Simulation summary

DFT (r2SCAN) run on WPt2 (Cmcm), (001) surface, 6.8 Å film finished: surface energy = 2.1 J/m²
DFT (PBEsol) run on BaTiF6(11-20) (R-3m), 7.4 Å film finished: ionisation energy = 9.2 eV
PET-OMat-S (machine-learned potential) run on Pd3PtZnCd (I4/mmm) finished: E_f = -0.3 eV/atom
hybrid DFT (HSE06) run on MgRh3Zn2O8 (R-3m), neutral O vacancy defect (VO) (next to 3 Rh and 1 Zn), 28-atom cell, from the pure elements (remark: doubtful: it includes the strain energy of another functional's geometry) finished: formation enthalpy = 3.3 eV
DFT (r2SCAN) run on Zr3Ti3Ge2P (P-62m) finished: lattice parameter a = 6.976 Å, c-axis length = 3.742 Å
PET-OMat-S (machine-learned potential) run on Ba2Pt3AgSn4 (P-4m2), neutral Sn antisite on the Pt site (SnPt) (5-fold site), 30-atom cell, from the pure elements finished: formation enthalpy = 0.9 eV
PET-OMAD-S (machine-learned potential) run on BaCuSi (P4/nmm) finished: single-crystal elastic constant C11 = 82.50 GPa, single-crystal elastic constant C12 = -14.34 GPa, single-crystal elastic constant C13 = -0.07 GPa, single-crystal elastic constant C33 = -0.13 GPa, single-crystal elastic constant C44 = -0.15 GPa
MS-PBEl run on Hf2TaAlC3 (R3m), neutral C antisite on the Al site (CAl), 28-atom cell finished: density of states N(E) averaged over approximately EF ± 0.4 eV = 0.302 states/eV per atom